Calculated properties

Within hybrid DFT (HSE06), the Mg5CdS6 (010) surface (C2/m) (5.5 Å thick film) is found to have a CBM depth below vacuum of 3.7 eV. A neutral chlorine-site vacancy in a sheet of CaPb2O2Cl2 (35-atom host supercell) was studied in HISS (remark: doubtful), where its CBM depth below vacuum equals 3.0 eV. Within rev-vdW-DF2, a 2D slab of tungsten telluride (WTe2) (P-6m2) (2-layer slab) is found to have a CBM depth below vacuum of 3.8 eV. A sheet of ZrSnS4 (C2/m) (2 layers) was studied in TASK, where its CBM depth below vacuum equals 5.1 eV. Within HISS, a slab model of the (100) surface of Na4InBr5 (~14 Å slab cut parallel to {310} of the cubic parent structure, with Li occupying the outermost Na sites) is found to have a CBM depth below vacuum of 1.9 eV. Within DFT (LDA), a 2D slab of PbAt2 (R-3m) (layer count 1) is found to have a CBM depth below vacuum of 4.2 eV. The (110) surface of CuBO2 (I-42d) (6.1 Å film) was studied in DFT (LDA), where its CBM depth below vacuum equals 3.9 eV. Within vdW-DF3-opt2, the SrCaZnAs2 (100) surface (Cmc21) (8.5 Å thick film) is found to have a CBM depth below vacuum of 3.5 eV. A 2D slab of HfPt2S6 (R-3) (layer count 1) was studied in rVV10, where its CBM depth below vacuum equals 4.8 eV. the KCdAs (100) surface (P4/nmm) (9.0 Å thick film) was studied in TASK, where its CBM depth below vacuum equals 1.3 eV. Within DFT (r2SCAN), the (010) surface of Rb2CaZn2Se4 (C2/m) (4.1 Å film) is found to have a CBM depth below vacuum of 1.8 eV. Within mTASK, the (100) surface of GaAl2BN4 (I-4) (10.6 Å film) (remark: doubtful: a missing or small moment may come from starting with too little spin, or none) is found to have a CBM depth below vacuum of 5.5 eV. Within DFT (r2SCAN), the (110) surface of Cs3Au2Br (P4/mmm) (5.9 Å film) is found to have a CBM depth below vacuum of 1.4 eV. Within AM05, the (010) surface of yttrium sesquitelluride (Y2Te3) (Fddd) (12.1 Å thick film) is found to have a CBM depth below vacuum of 4.0 eV. Within DFT-PBEsol, the BaLaNO (100) surface (Pca21) (3.7 Å thick film) is found to have a CBM depth below vacuum of 1.3 eV. The (010) surface of SnZnGe2O6 (C2/c) (10.2 Å film) was studied in DFT-PBEsol, where its CBM depth below vacuum equals 4.2 eV. the RbNa5As2 (010) surface (Immm) (13.4 Å thick film) was studied in sX-LDA, where its CBM depth below vacuum equals 2.6 eV. In experiments on V2O5 (Pmmn), the electron affinity is 6.46 eV. A sheet of V2O5 (P21/c) (1 layer) was studied in N12, where its CBM depth below vacuum equals 6.5 eV. the Rb3K2AgSb2 (11-20) surface (R-3m) (9.1 Å thick film) was studied in DFT (r2SCAN), where its CBM depth below vacuum equals 2.4 eV. the Ca4BiTe2I (100) surface (I4/mmm) (9.5 Å thick film) was studied in hybrid DFT (HSE06), where its CBM depth below vacuum equals 2.4 eV. Within DFT (r2SCAN), the (110) surface of strontium carbonate (SrCO3) (Ama2) (8.0 Å thick film) is found to have a CBM depth below vacuum of 1.1 eV. Within SCAN+rVV10, the (001) surface of PdSnS (P213) (9.2 Å film) is found to have a CBM depth below vacuum of 4.8 eV. The (100) surface of zinc metatitanate (ZnTiO3) (P-1) (9.9 Å thick film) was studied in TM, where its CBM depth below vacuum equals 3.1 eV. the LiMgInO3 (010) surface (Imm2) (6.4 Å thick film) was studied in DFT-PBEsol, where its CBM depth below vacuum equals 3.2 eV.